formula, space group, case, functional, remark, N↑ − N↓ in the atom's Voronoi cell [electrons]
monoclinic HfO₂, "P2₁/c, monoclinic", "nearest-neighbor Ta_Hf–Nᵢ pair, charge +1, spin 1/2, about C1 symmetry, nucleus: O with 1 Ta at 2.00 Å and 2 Hf at 2.09 to 2.14 Å, 2.93 Å from the atom with the most spin", r²SCAN on HSE06 geometries, this charge is never the stable one, 0.017